1. reaction Ru(C2H5)Cp(CO)2* → Ru(CH3CH)Cp(CO)2* + H* on Ru(0001) precovered with 1.3 (Cp) per nm², 1.59 nm² cell: harmonic transition-state theory on r2SCAN+rVV10//rev-vdW-DF2 (remark: the same calculation in rev-vdW-DF2 missed its lab check on clean surfaces' barriers; may be too fast, as any rise to the separated fragments isn't counted) lg(k_fwd/s⁻¹) at 200 °C 11.3, lg(k_fwd/s⁻¹) at 300 °C 11.6, lg(k_fwd/s⁻¹) at 400 °C 11.8, common logarithm of the reaction probability per surface collision from the gas phase at 300 °C, layer blocking not included 0.0